BaCuOS [Pmmm], -0.75% strain applied along the [001] axis by PBEsol+DMFT => long-time d-shell moment in the paramagnet (maximum over sites) 0.006 Bohr magnetons, max. d-shell μ$_{inst}$ 0.368 Bohr magnetons, mass enhancement factor 1.002
BeGeNa$_2$Sb$_2$ [P3m1] by LDA => elastic modulus C$_{33}$ 41.29 GPa, elastic modulus C$_{44}$ 7.42 GPa, median optical transition energy E$_{med}$ 2.654 eV, Poisson's ratio (Voigt–Reuss–Hill average) 0.283, polycrystalline longitudinal sound velocity 3.770 km s⁻¹, v$_t$ (polycrystal) 2.073 km s⁻¹
SSe$_9$Sn$_3$V$_2$ [P3m1], using the Ta$_2$Sn$_3$SSe$_9$ cell parameters by PBEsol+DMFT => long-time d-shell moment in the paramagnet (maximum over sites) 1.106 Bohr magnetons, max. d-shell μ$_{inst}$ 2.021 Bohr magnetons, mass enhancement factor 2.041
Ba$_3$OSi [Pm$\bar{3}$m] by rMS-RPBEl => E$_f$ -1.14 eV per atom
HfZr7C4O [R3m] by LAK (remark: doubtful: it includes the strain energy of another functional's geometry) => E$_f$ -1.13 eV per atom
cadmium metastannate (CdSnO$_3$) [R$\bar{3}$c], (0001) biaxial strain, ε = -1% by SevenNet-0+D3(BJ) (machine-learned potential) => strain-induced change in total energy 2.627 meV per atom, mean in-plane stress σ$_∥$ (positive = tensile) -3.360 GPa
AgAuBa [C2/m] by vdW-DF-C09 => DOS within ~0.2 eV of E$_F$ 0.393 states/eV per atom
KLuTe$_2$ [R$\bar{3}$m], using the KGdTe$_2$ cell parameters by PBEsol+SOC => calculated direct gap E$_g$,dir 1.919 eV
HgIn$_4$Pd [R$\bar{3}$m] by GGA-PBEsol => DOS within ~0.4 eV of E$_F$ 0.356 states/eV per atom, relative energy E$_{rel}$ (reference: P4/mmm ordering) 0.803 meV per atom
RbInS2 [R-3m] by PET-OMat-S (machine-learned potential) => E$_f$ -0.87 eV per atom
XA-type CoFe$_2$Si by PBEsol+DMFT => long-time d-shell moment in the paramagnet (maximum over sites) 2.433 Bohr magnetons, max. d-shell μ$_{inst}$ 2.670 Bohr magnetons
BaIn4O7 [Pmmn] by GGA-PBEsol (remark: doubtful) => direction-averaged hole mass m$_h$ (harmonic mean) 4.458 m_e